Calculated properties

SrBi2O4 in C2/m, Cd substituting for Bi (site 1 of 2), 1 in 8 by HSE06 hybrid DFT (remark: doubtful) -> calculated largest Eg near the Fermi energy 1.711 eV
corundum-type In2O3 in R-3c, Na substituting for In, 1 in 16 by HSE06 hybrid DFT -> calculated largest Eg near the Fermi energy 1.798 eV, calculated occupied-unoccupied gap 0.441 eV, total spin magnetic moment of the cell 2 μ_B, largest local spin magnetic moment μ_spin 0.283 μ_B; vs experiment: undoped In2O3 (corundum type, R-3c): band gap 3.0 eV (approximate)
MoZnInF6 in P312, neutral H at an interstitial site (H_i), 27-atom cell by HSE06 hybrid DFT (remark: doubtful) -> calculated largest Eg near the Fermi energy 2.916 eV
In3Ga3AlSb7 in Cm by r²SCAN+rVV10 -> calculated largest Eg near the Fermi energy 0.424 eV, calculated occupied-unoccupied gap 0.424 eV